DFT results

Within DFT (PBE), ordered Hf0.5Zr0.5NiSn (11-20) (space group R3m) (8.7-Å-thick slab) is found to have a specific surface energy of 1.85 J m⁻².

The (10-10) surface of molybdenum monocarbide (MoC) (space group P63/mmc) (10.0-Å-thick slab) was studied in PET-OMat-S (machine-learned potential), where its specific surface energy equals 2.13 J m⁻².

The (10-10) surface of L11 NiCu (space group R-3m) (5.0 Å film) was studied in MACE-MPA-0 (machine-learned potential), where its specific surface energy equals 1.91 J m⁻².

Ta2MoSi6 (001) (space group C222) (6.5-Å-thick slab) was studied in PET-MAD-S 1.6 (machine-learned potential), where its specific surface energy equals 2.37 J m⁻².

Within DFT-LDA, CrGeTe2 (10-10) (space group P-3m1) (7.2-Å-thick slab) (remark: doubtful: it includes the strain energy of another functional's geometry) is found to have a specific surface energy of 0.42 J m⁻².

TiNiSi2 (100) (space group Pmn21) (7.6-Å-thick slab) was studied in DFT (PBE), where its specific surface energy equals 1.35 J m⁻².

The (11-20) surface of Nb2BP (space group P63/mmc) (6.7 Å film) was studied in DFT (PBE), where its specific surface energy equals 2.83 J m⁻².

beta-molybdenum digermanide (110) (space group I4/mmm) (11.8-Å-thick slab) was studied in DFT (PBEsol) (remark: doubtful: it includes the strain energy of another functional's geometry), where its specific surface energy equals 1.94 J m⁻².

ordered Cd0.2Zn0.8Te (100) (space group I-4m2) (6.6-Å-thick slab) was studied in PET-OMAD-S (machine-learned potential), where its specific surface energy equals 0.32 J m⁻².

Within DFT (PBE), chalcopyrite MgSnAs2 (110) (space group I-42d) (4.3-Å-thick slab) is found to have a specific surface energy of 0.46 J m⁻².

Ge2N2O (110) (space group Cmc21) (14.8-Å-thick slab) was studied in vdW-DF-cx (remark: doubtful: it includes the strain energy of another functional's geometry), where its specific surface energy equals 1.44 J m⁻².

The (010) surface of Fe4Ni (space group Fmmm) (4.0 Å film) was studied in DFT (PBE), where its specific surface energy equals 2.25 J m⁻².

ordered NiGe0.5Si0.5 (100) (space group Pmn21) (10.2-Å-thick slab) was studied in DFT (PBEsol) (remark: doubtful: it includes the strain energy of another functional's geometry), where its specific surface energy equals 1.87 J m⁻².

Within r2SCAN meta-GGA, C14 Laves phase BaMg2 (10-10) (5.7-Å-thick slab) is found to have a specific surface energy of 0.48 J m⁻².

CuAu-type NaBi (110) (4.9-Å-thick slab) was studied in optB88-vdW, where its specific surface energy equals 0.35 J m⁻².

L12 AuCu3 (111) (space group Pm-3m) (6.5-Å-thick slab) was studied in DFT (PBEsol) (remark: doubtful: the k-mesh, or the interpolation on it, may be too coarse), where its specific surface energy equals 1.43 J m⁻².

Pt4InSb (010) (space group C2/m) (5.9-Å-thick slab) was studied in RPBE (remark: doubtful: it includes the strain energy of another functional's geometry), where its specific surface energy equals 1.07 J m⁻².

ordered Cd0.5Zn0.5Te (11-20) (space group P3m1) (8.8-Å-thick slab) was studied in r2SCAN meta-GGA, where its specific surface energy equals 0.22 J m⁻².

Within DFT (PBE), Ru3Cu (11-20) (space group P-6m2) (8.1-Å-thick slab) is found to have a specific surface energy of 2.80 J m⁻².

The (0001) surface of ruthenium metal (Ru) (4.2-Å-thick slab) was studied in r2SCAN meta-GGA (remark: doubtful: it includes the strain energy of another functional's geometry), where its specific surface energy equals 2.69 J m⁻².

Within rVV10, Hf3Ge2 (100) (space group P4/mbm) (14.2-Å-thick slab) (remark: doubtful: it includes the strain energy of another functional's geometry) is found to have a specific surface energy of 2.21 J m⁻².

NiFe (001) (space group C2/m) (12.8-Å-thick slab) was studied in MACE-MPA-0 (machine-learned potential), where its specific surface energy equals 2.73 J m⁻².

ScCdInO4 (11-20) (space group R3m) (7.0-Å-thick slab) was studied in MACE-MPA-0 (machine-learned potential), where its specific surface energy equals 0.90 J m⁻².

The (11-20) surface of PbGeCSi (space group R3m) (7.6 Å film) was studied in DFT (PBE) (remark: doubtful: it includes the strain energy of another functional's geometry), where its specific surface energy equals 0.74 J m⁻².